Computed values

Calculations on the reaction MoF6 → MoF5* + F* at a full inhibitor layer of trimethoxy(propyl)silane (bound by Si(nPr)(OMe)3 + H* → SiC5H13O2* + CH4O; 2.8 per nm²) on OH-terminated amorphous SiO2 (4.1 OH nm⁻²) (surface cell area 1.45 nm², p = 10 Pa) with transition-state theory on rev-vdW-DF2//r²SCAN+rVV10 (remark: not checked against measurements; an inhibitor lifts off the surface, over an unknown barrier; an unconfirmed saddle; includes a rearrangement of the surface; one patch of a glass that a learned potential made; the product can fall back, so it assumes a further step that takes 1 s; the slab has a lower form; with estimated vibrations) yield a log₁₀ of the net reaction rate per surface site (s⁻¹) at 250 °C, side reactions ignored of -16.9, a log₁₀ of the net reaction rate per surface site (s⁻¹) at 400 °C, side reactions ignored of -15.9 and a log₁₀ of the net reaction rate per surface site (s⁻¹) at 550 °C, side reactions ignored of -15.2.
With transition-state theory on optB88-vdW//r²SCAN+rVV10, we obtain for the reaction N-H* + Ru(EtCp)2 → N-Ru(EtCp)* + EtCpH (Ru(EtCp)2 = bis(ethylcyclopentadienyl)ruthenium) at a full inhibitor layer of HCOOH (bound by HCOOH + NH2* → CHO2* + NH3; 4.3 per nm²) on amorphous Si3N4, surface groups: 4.3 NH2/nm² + 4.3 NH/nm² (surface cell area 1.16 nm², p = 10 Pa) (remark: not checked against measurements; its edge-sharing tetrahedra may be unusually reactive; one patch of a glass that a learned potential made; the slab has a lower form; with estimated vibrations) a log₁₀ of the net reaction rate per surface site (s⁻¹) at 150 °C, side reactions ignored of -18.6, a log₁₀ of the net reaction rate per surface site (s⁻¹) at 250 °C, side reactions ignored of -14.6 and a log₁₀ of the net reaction rate per surface site (s⁻¹) at 350 °C, side reactions ignored of -12.4.
With transition-state theory on optB88-vdW//r²SCAN+rVV10, we obtain for the reaction C6H15O3Si* + H2 → Si(nPr)(OMe)3 + H* at a full inhibitor layer of trimethoxy(propyl)silane (bound by Si(nPr)(OMe)3 → SiC6H15O3* + ½ H2; 1.9 per nm²) on bare ruthenium(0001) (surface cell area 1.57 nm², p = 10 Pa) (remark: r2SCAN+rVV10 missed its lab check on layers' densities and losses; a barrierless path may exist; a higher saddle may lie on the way; the adsorbed molecule has a nearly broken bond; the loss may only thin the layer; the reference surface relaxed to a lower form) a log₁₀ of the net reaction rate per surface site (s⁻¹) at 150 °C, side reactions ignored of 2.5, a log₁₀ of the net reaction rate per surface site (s⁻¹) at 250 °C, side reactions ignored of 3.5, a log₁₀ of the net reaction rate per surface site (s⁻¹) at 350 °C, side reactions ignored of 3.6 and a log₁₀ of the net reaction rate per surface site (s⁻¹) at 450 °C, side reactions ignored of 3.4.
Calculations on the reaction Ta(NMe2)5 → Ta(NMe2)4* + NMe2* (Ta(NMe2)5 = pentakis(dimethylamido)tantalum) at a full inhibitor layer of (dimethylamino)trimethylsilane (bound by SiMe3(NMe2) → SiC5H14N* + ½ H2; 2.0 per nm²), less one molecule per cell, on bare tungsten(110) (surface cell area 1.48 nm², p = 10 Pa) with transition-state theory on rev-vdW-DF2//r²SCAN+rVV10 (remark: not checked against measurements; a product has no bond to the surface, and might desorb; its electronic state is in doubt; the product can fall back, so it assumes a further step that takes 1 s; the top may be a constrained point on the way into the layer; with estimated vibrations) yield a log₁₀ of the net reaction rate per surface site (s⁻¹) at 150 °C, side reactions ignored of -7.3, a log₁₀ of the net reaction rate per surface site (s⁻¹) at 250 °C, side reactions ignored of -9.4 and a log₁₀ of the net reaction rate per surface site (s⁻¹) at 350 °C, side reactions ignored of -10.8.
Calculations on the reaction O-H* + Ru(tmm)(CO)3 → O-Ru(CO)3(tmm·H)* (Ru(tmm)(CO)3 = tricarbonyl(trimethylenemethane)ruthenium) at a full inhibitor layer of butylphosphonic acid (bound by BuPO3H2 + OH* → PC4H10O3* + H2O; 5.4 per nm²), less one molecule per cell, on OH-terminated amorphous Al2O3 (7.2 OH nm⁻²) (surface cell area 1.11 nm², p = 10 Pa) with transition-state theory on optB88-vdW//r²SCAN+rVV10 (remark: not checked against measurements; from a constrained structure, not a true saddle; one patch of a glass that a learned potential made; the final products' energy is unknown; the reference layer relaxed to a lower form; the slab has a lower form; with estimated vibrations) yield a log₁₀ of the net reaction rate per surface site (s⁻¹) at 150 °C, side reactions ignored of -83.4, a log₁₀ of the net reaction rate per surface site (s⁻¹) at 250 °C, side reactions ignored of -67.8 and a log₁₀ of the net reaction rate per surface site (s⁻¹) at 350 °C, side reactions ignored of -57.2.
With transition-state theory on rev-vdW-DF2//r²SCAN+rVV10, we obtain for the reaction MoO2Cl2 → MoO2Cl* + Cl* on surface-hydroxylated (-111)-oriented monoclinic HfO2 carrying 2.3 terminally bound and 2.3 bridged OH per nm² (surface cell area 1.31 nm², p = 10 Pa) (remark: this method missed its lab check on sticking probabilities; no saddle was found; other bonds change too; the product can fall back, so it assumes a further step that takes 1 s) a log₁₀ of the net reaction rate per surface site (s⁻¹) at 150 °C, side reactions ignored of 0.1, a log₁₀ of the net reaction rate per surface site (s⁻¹) at 250 °C, side reactions ignored of 0.3, a log₁₀ of the net reaction rate per surface site (s⁻¹) at 350 °C, side reactions ignored of 0.2 and a log₁₀ of the net reaction rate per surface site (s⁻¹) at 450 °C, side reactions ignored of -1.3.